Formula & Symmetry & Theory & Result & observed \\
\hline
K2BeSiS4 & C2 & r2SCAN & computed least direct gap 4.00 eV & - \\
TaO(PO4) & Cc & B3LYP & computed least direct gap 5.61 eV; density 5.21 g/cm³ & - \\
TiTl2O3 & P21/m & r2SCAN+rVV10 & computed least direct gap 2.16 eV & - \\
CuAu-ordered CuInS2 & P-4m2 & r2SCAN & computed least direct gap 0.29 eV & CuInS2 (chalcopyrite, I-42d): band gap 1.53 eV \\
RbMgH3 (rubidium magnesium hydride) & Pm-3m & HSE06 & computed least direct gap 5.46 eV & - \\
NH4In2I3 & Cmm2 & r2SCAN+rVV10 & computed least direct gap 2.27 eV & - \\
SrTl2Cl4 & I4/mmm & r2SCAN & computed least direct gap 4.09 eV & - \\
SiPCl & P3m1 & HSE06 & computed least direct gap 3.55 eV & - \\
CuLuBaS3 & Cmcm & r2SCAN+rVV10 & computed least direct gap 1.52 eV & - \\
Ac2MgThO6 & P21/c & r2SCAN & computed least direct gap 4.80 eV & - \\
Cs2GeS3 & C2/m & HSE06 & computed least direct gap 3.65 eV & - \\
pyrite-type SiN2 & - & r2SCAN & computed least direct gap 6.36 eV & - \\
Sn2CsIBr4 & I4/mcm & HSE06 & computed least direct gap 2.66 eV & - \\
In3AlSe6 & Cm & r2SCAN+rVV10 & computed least direct gap 1.44 eV & - \\
VRb2O3F & Cm & HSE06 & computed least direct gap 4.79 eV & - \\
PbFCl-type CaHCl & P4/nmm & HSE06 & computed least direct gap 5.03 eV; density 2.51 g/cm³; energy above competing phases -16 meV/atom & density 2.45 g/cm³ (PbClF type, 298 K) \\
Sr10Al2ClF25 & Fd-3m & HSE06 & computed least direct gap 8.31 eV & - \\
Ga3AsO6 & P-3 & HSE06 & computed least direct gap 4.59 eV & - \\
KNO3 & R3m & HSE06 & computed least direct gap 5.12 eV & - \\
ZrOSe & R-3m & r2SCAN+rVV10 & computed least direct gap 1.74 eV & - \\
In(NH3)2F3 & C2/m & HSE06+D3 & computed least direct gap 6.65 eV; density 3.00 g/cm³; energy above competing phases -10 meV/atom & - \\
VSbO4 (vanadium antimonate) & C2 & HSE06 & computed least direct gap 2.82 eV & - \\
AlCoNa2O4 & P2/m & HSE06 & computed least direct gap 4.28 eV & - \\
BaN3Cl & P21/m & HSE06 & computed least direct gap 5.54 eV & - \\
NaTiO(AsO4) & Cc & HSE06 & computed least direct gap 4.83 eV & - \\
RbTlSe2O8 & P321 & HSE06 & computed least direct gap 3.62 eV & - \\
CsHgF & P4/nmm & HSE06 & computed least direct gap 3.44 eV; density 5.21 g/cm³; energy above competing phases 112 meV/atom & - \\
TiGa3ZnN5 & C2221 & r2SCAN & computed least direct gap 3.19 eV & - \\
NaTaB2O6 & P-3 & HSE06 & computed least direct gap 4.64 eV; density 3.92 g/cm³; energy above competing phases 56 meV/atom & - \\
VZnSrN3 & Cc & BEEF-vdW & computed least direct gap 2.02 eV & - \\
λ-lanthanum borate & - & HSE06 & computed least direct gap 6.72 eV & - \\
Li7N2H & P-6m2 & HSE06 & computed least direct gap 2.42 eV & - \\